First-principles data

formula	symmetry	case	theory	remark	result	experiment
C2H8Br3CuNO	No. 2	(011) surface, Cu-terminated, with OH beneath	r2SCAN+rVV10	-	theoretical surface bandgap Eg 0.56 eV	-
C14H8AgN5	C2/c	(11-1) surface, ending in 2 H over 2 C	r2SCAN+rVV10	-	γ_surf 0.14 J/m^2	-
SrPdSnGe2	I4mm	(101) surface, ending in half a plane of Sr over Ge	r²SCAN	-	avg. surface energy γs 0.83 J/m^2; average of the principal surface stresses (mean of both faces, tension positive) 1.0 N/m	-
Zn3Mg2SeS4	No. 119	Al-on-Mg substitution	HSE06	-	(0/+1) donor level above the valence band 3.48 eV; (0/+1) donor level below the conduction band 0.05 eV	-
In2Ag2TeSe3	No. 5	(110) surface, Te-terminated, with In beneath, from the bulk band edges	HSE06	-	ionization potential (IP) 5.71 eV	-
AlBa3O5	No. 140	(001) surface, Ba2O-terminated, with 2 O beneath	r²SCAN	-	workfunction 1.21 eV	-
4H-silver	No. 194	neutral lattice vacancy, 2a position, fractional coordinates 0, 0, 0, silver-rich environment	r²SCAN	-	defect formation energy 0.84 eV	Ag (Fm-3m): vacancy formation energy = 1.13 eV
Mn4Bi3LaO12	No. 6	-	r²SCAN	-	distance between the nearest manganese and oxygen atoms 1.98 Å; distance between the nearest bismuth and oxygen atoms 2.31 Å; distance between the nearest lanthanum and oxygen atoms 2.43 Å	-
VTe2	P-6m2	-	r2SCAN+rVV10	-	E_exfol 21.1 meV Å⁻²; exfoliation energy E_exf 80 meV atom⁻¹; exfoliation energy relative to a lower-energy bulk stacking 21.5 meV Å⁻²	-
MgZn2(AsO4)2	P21/c	As vacancy	r2SCAN with HSE06 band edges	-	(-1/0) acceptor level above the valence band 2.60 eV; (-1/0) acceptor level below the conduction band 2.29 eV; (-2/-1) double acceptor level above the valence band 2.79 eV; (-2/-1) double acceptor level below the conduction band 2.10 eV; (-3/-2) triple acceptor level above the valence band 3.88 eV; (-3/-2) triple acceptor level below the conduction band 1.01 eV	-
CaSb2F12	No. 2	-	HSE06	-	theoretical monolayer bandgap Eg 7.75 eV	-
Al5As3S3	Pmm2	As vacancy, site 1c at 0.5 0 0.26	r2SCAN with HSE06 band edges	further charges may be stable	0–0 transition energy for electron capture starting from charge state +1 1.19 eV; E_rel (e⁻ capture at q = +1) 0.67 eV; mean phonon energy of the q → q − 1 electron-capture transition with q = +1 21 meV; Huang–Rhys factor S (lower bound, electron capture, q = +1) 32.4; classical barrier for nonradiative electron capture in the +1 charge state 0.10 eV; Eem (radiative e⁻ capture, initial charge +1) 0.53 eV	-
SrGeOSe2	P212121	Sr migration by the vacancy mechanism, charge: 2, path: the easiest	HSE06 on a learned potential's paths	-	activation barrier for hopping 0.84 eV	-
TlDySe2	R-3m	interstitial Se, in the growth that favours it most	r2SCAN+rVV10 with HSE06 band edges	further charges may be stable	midgap formation energy 1.44 eV	-
zirconium germanate	No. 88	F-on-O substitution, in the growth regime where the defect forms most readily	r2SCAN with HSE06 band edges	-	midgap formation energy 0.25 eV	-
HfNa2I6	No. 148	-	r2SCAN+rVV10	-	distance between the nearest hafnium and iodine atoms 2.86 Å; distance between the nearest sodium and iodine atoms 3.15 Å	-
baddeleyite (zirconia)	-	Nb-on-Zr substitution next to a Zr vacancy	HSE06	the host may rearrange around Nb_Zr–v_Zr(+1); the host may rearrange around Nb_Zr–v_Zr(0)	(0/+1) donor level above the valence band 1.60 eV; (0/+1) donor level below the conduction band 3.61 eV	-
wurtzite aluminum nitride	No. 186	Zn-on-Al substitution next to a Zr-on-Al substitution	r²SCAN	-	minimum computed energy of the pair at 4.37 Å relative to the pair at its shortest separation (total charge 0) 0.22 eV	-
lithium niobate-type zinc metagermanate	-	Ge-on-Zn antisite defect	HSE06	further charges may be stable	(+1/+2) double donor level above the valence band 3.63 eV; (+1/+2) double donor level below the conduction band 0.05 eV; (0/+1) donor level above the valence band 3.67 eV; (0/+1) donor level below the conduction band 0.01 eV	-
PtSrSi	No. 198	(100) surface, Pt-terminated, with Sr beneath	r²SCAN	-	outward relaxation of surface Pt atoms relative to the slab center -0.17 Å	-
SnHgCu2SeS3	No. 8	H interstitial	HSE06	-	(0/+1) donor level above the valence band 0.62 eV; (0/+1) donor level below the conduction band 0.00 eV	-
half-Heusler PtTmSb	-	C-on-Sb substitution, in the growth regime where the defect forms most readily	r2SCAN with HSE06 band edges	-	formation energy in the 0 charge state with the Fermi level at the valence band maximum 5.01 eV; formation energy in the -1 charge state with the Fermi level at the valence band maximum 5.03 eV	-
MgZr3PdPt2Al2	Amm2	(010) surface, ending in half a plane of MgZrPd over Al	r²SCAN	-	directionally averaged tensile surface stress 1.5 N/m	-
BeZn3S4	No. 121	Zn-on-Be antisite defect, in the growth regime where the defect forms most readily	r2SCAN with HSE06 band edges	-	formation energy in the +2 charge state with the Fermi level at the valence band maximum 0.99 eV; formation energy in the 0 charge state with the Fermi level at the valence band maximum 0.05 eV; formation energy in the -2 charge state with the Fermi level at the valence band maximum 8.38 eV	-